First-principles data

the tetragonal Ti2Pd2In (100) surface (P4/mbm) (3.7 Å film) was studied in HSE06, where its electron work function equals 3.92 eV.
Within r²SCAN, the tetragonal Ti2FePt (110) surface (P4/mmm) (4.0 Å film) is found to have an electron work function of 4.33 eV.